InAl2P2As (Imm2)
functional: PBEsol+D3(BJ)
calculated band gap: 1.1 eV

AlGaNP (P1), +0.75% uniaxial strain along [100]
functional: hybrid DFT (HSE06)
volume: 15 Å³/atom

sodium zinc chloride (Na2ZnCl4) (Cmmm)
functional: GW (G₀W₀@HSE06)
calculated smallest direct gap: 7.373 eV

iridium cobalt silicide (IrCoSi2) (P21)
functional: MACE-MPA-0 (machine-learned potential)
bulk modulus: 268 GPa

AgCu5 intermetallic (P4/mmm)
functional: EAM (force field)
elastic constant C44: 56.02 GPa
Poisson's ratio (Hill average): 0.380
longitudinal speed of sound in a polycrystal: 4.035 km/s
transverse speed of sound in a polycrystal: 1.778 km/s
elastic Debye temperature: 253.9 K

Ga2TaAsO8 (Cmmm), -3.6% biaxial strain in the (010) plane
functional: hybrid DFT (HSE06)
volume: 10 Å³/atom

indium gallium oxide (InGaO3) (Cmc21), +0.75% uniaxial strain along [100]
functional: rVV10
remark: without LO-TO splitting
highest zone-center phonon frequency: 664 cm-1

Cu2SiS3 (Imm2)
functional: optB88-vdW
volume: 18 Å³/atom

La3Zn2 (Immm)
functional: hybrid DFT (HSE06)
lowest optical phonon at the zone centre (negative if imaginary): 29.72 cm⁻¹

L12 NbRu3, -2.4% biaxial strain in the (111) plane, other dimensions held
functional: rMS-RPBEl
density of states within about 0.2 eV of the Fermi level: 0.980 states/eV per atom
mean Fermi velocity: 5.331 10⁵ m/s
energy relative to the unstrained cell: 41.12 meV/atom
mean in-plane stress, positive in tension: -19.68 GPa

ordered InP0.25As0.25Sb0.5 (R3m), at 2 GPa
functional: DFT (r2SCAN)
change in volume: -3.548 %

Sc4Mn5RuSn2 intermetallic (C2/m)
functional: DFT (PBEsol)
energy of mixing from Sc2Ru3Sn and Sc2Mn3Sn in the P-3m1 structure: -3.573 meV/atom
Poisson's ratio (Hill average): 0.330
longitudinal speed of sound in a polycrystal: 5.168 km/s
transverse speed of sound in a polycrystal: 2.602 km/s
elastic Debye temperature: 348.3 K